DFT results

- rosiaite-type PbSb₂O₆, electrons: r2SCAN + spin-orbit coupling S at carrier concentration 1e+18 cm⁻³ and T = 600 K -473 uV/K, S at carrier concentration 1e+19 cm⁻³ and T = 600 K -279 uV/K, S at carrier concentration 1e+20 cm⁻³ and T = 600 K -112 uV/K
- AgGaSnSe4 (space group I-4), at 300 K: r2SCAN+rVV10 50% thermal conductivity accumulation frequency at 100 nm grain size 31 cm^-1, 90% thermal conductivity accumulation frequency at 100 nm grain size 65 cm^-1
- schafarzikite-type NiSb₂O₄, 600 K: r2SCAN+U lattice contribution to the thermal conductivity along a within one grain of size 100 nm 1.3 W/(m·K), lattice thermal conductivity κ_L of an individual 100 nm crystallite along the b axis 1.3 W/(m·K), lattice contribution to the thermal conductivity along c within one grain of size 100 nm 1.7 W/(m·K)
- PtZr₆Sb₂ (space group P6̄2m): r2SCAN T_c (μ* = 0.10) 0.70 K, T_c (μ* = 0.16) 0.10 K